* Cu diffusion along the Σ5 (001) twist GB in fcc Al: RPBE (remark: the same calculation in r2SCAN missed its lab check) ΔE_seg (reference: most stable solute site in bulk Al, negative = segregation favored) -0.22 eV